First-principles data

When the ligand transfer F* + SiCl2(CH3)2 → Cl* + SiFCl(CH3)2, which hands Cl to a top Sc atom (originally bonded to 6 F) on ScF3(100) at its sixfold site (1.62 nm² cell) is calculated with r2SCAN+rVV10 (remark: not checked against measurements; other bonds change too), the reaction energy (from the most strongly bound state found to the separated products) is 1.18 eV.
When a surface Zr atom (bonded to 6 O, and to O of the adsorbate; 1.1 Å below the adsorbate-free surface's top heavy atom) beside reacted acetylacetone (enol) (split into C5H7O2 (on Zr) and H (on O)) on (001)-oriented monoclinic ZrO2 after surface hydroxylation (7.5 × 10¹⁴ OH/cm² in bridging sites) (areal coverage of 0.93 per square nanometer) is calculated with HSE06 ΔSCF on r2SCAN+rVV10 geometries (remark: its lab check passed, but had no case like this; other products may be lower; less sure for a transition metal in a compound), the core-level Zr 3d5/2 binding-energy shift (relative to the substrate's own line) is 0.37 eV.
We ran r2SCAN+rVV10//rev-vdW-DF2 on the reaction Ti(CH3CH(CH3)O)4* → TiO(CH3CH(CH3)O)3* + CH3CHCH3* on N/Ti-terminated TiN(100) (remark: the same calculation in rev-vdW-DF2 missed its lab check) and found that its activation barrier from the adsorbed reactant is 1.16 eV and its energy of the transition state relative to the gas-phase reactant is -3.45 eV.
We ran r2SCAN on a Ga atom (bonded to 4 O; 3.05 Å from the defect) at interstitial H (charge +1; as a hydroxyl; nearest metals In at 2.6 Å, In at 2.7 Å, In at 2.8 Å, In at 2.9 Å and Ga at 3.1 Å) in amorphous mixed oxide of indium, gallium and zinc in the atomic proportions 4:2:3 (remark: not checked against measurements; a learned potential made the glass; without the cell's charged background, about 0.2 eV higher per unit of positive charge; with the core hole its sign may differ) and found that its initial-state Ga 1s binding-energy shift (relative to its element's mean in the defect-free film) is 0.09 eV and its initial-state Ga 1s binding-energy shift (relative to the same atom without the defect) is 0.13 eV.
We ran RPBE on r2SCAN geometries on Sc migration by the vacancy mechanism in RuTi (space group Pm-3m) (starting from Sc on Ru's site and a vacancy of Ru, whose lowest pair has Sc moved to Ti's site) (remark: the same calculation in r2SCAN missed its lab check; a structure wasn't relaxed in its final electronic state; may not be converged with the cell's size; an upper bound) and found that its activation energy of diffusion at a fixed vacancy concentration is 3.57 eV.
When the removal of one surface atom as WF6(g) on initially bare W(100), after adsorbing 10.0 F per nm² (0.80 nm² cell) is calculated with rev-vdW-DF2//r2SCAN+rVV10 (remark: not checked against measurements; an upper bound; r2SCAN+rVV10's magnetism here may be an artefact), the removal energy (at the easiest site found, with any ligands taken from the surface) is 8.00 eV.
When an O atom (bonded to 3 Ga; 3.66 Å from the defect) at interstitial H (charge -1; as a hydroxyl; nearest metals Ga at 2.3 Å, Zn at 2.5 Å, Ga at 2.7 Å, Zn at 2.8 Å and Ga at 2.9 Å) in amorphous gallium zinc oxide with an atomic Ga:Zn ratio of 2:1 is calculated with LAK on r2SCAN geometries (remark: such values missed their lab check; a learned potential made the glass; metals trap two of the electrons), the quadrupole coupling C_Q of ¹⁷O is 3.50 MHz.
We ran r2SCAN on an O atom (bonded to 1 In, 1 Ga and 1 Zn at 1.82 to 2.12 Å) in amorphous mixed oxide of indium, gallium and zinc in the atomic proportions 1:4:1 (quenched structure 5, no defects) (remark: such values missed their lab check; a learned potential made the glass) and found that its quadrupole coupling C_Q of ¹⁷O is 5.32 MHz and its field-gradient asymmetry η is 0.35.